DFT results

Compound; Space group; Case; Method; Remark; Calculated band gap Eg [eV]
AgNCO; Pm; Pm order with 0% unlike pairs; HSE06+D3(BJ); doubtful; 0.75